PBE predicts that CaMg(TeO$_{3}$)$_{2}$ (space group P3m1, #156) has a volume of 18 Å³ per atom.

r2SCAN+rVV10 predicts that OsO$_{2}$F (space group Cc, #9) has an energy of formation of -1.4 eV per atom.

PBE predicts that AuUSe (space group I4/mmm, #139) has a density of 12.37 g/cm³, an energy above competing phases of 100 meV/atom, a cohesive energy of 4.64 eV/atom and a states at Fermi level of 2.10 per eV per atom.

r2SCAN+U predicts that orthorhombic CoAlF6 (space group No. 35) has a largest atomic moment of 3.13 μB, a magnetisation of 0.00 T and a lead of parallel spins over the best other order of -138 meV per magnetic atom.

r2SCAN gives MgZnSi$_{2}$O$_{6}$ (space group C2/c, #15) an electronic permittivity by r2SCAN of 2.87.

PBE gives Cs$_{2}$LuCl$_{5}$ (space group Fddd, #70) a volume of 44 Å³ per atom.

r2SCAN gives Cs2CaNiBr6 (space group P-6m2) a net moment of 0.0 μB per atom.

r2SCAN+rVV10 predicts that CdAl$_{2}$Te$_{4}$ (space group I222, #23) has a net moment of 0.0 μB per atom.

r2SCAN gives ScMnCu (space group P4$_{1}$22, #91) an energy of formation of -0.2 eV per atom.

spin-polarised G0W0 from HSE06 (with PBEsol+U's spin-orbit coupling added) gives galaxite (manganese(II) aluminate) (start: HSE06) a band gap by G0W0 from HSE06 with spin-orbit coupling of 6.02 eV, a splitting of the conduction edge between the spins by G0W0 from HSE06 with spin-orbit coupling of 0.00 eV and a margin from the conduction edge up to the lowest empty d level by G0W0 from HSE06 with spin-orbit coupling of 1.71 eV.

PBE gives Rh$_{2}$As$_{3}$ (space group Pbcn, #60) a density of 8.05 g/cm³, an energy above competing phases of 173 meV/atom, a cohesive energy of 4.39 eV/atom and a states at Fermi level of 0.63 per eV per atom.

PBE gives Ge$_{3}$Te$_{2}$S (space group P3m1, #156) an energy of formation of -0.1 eV per atom.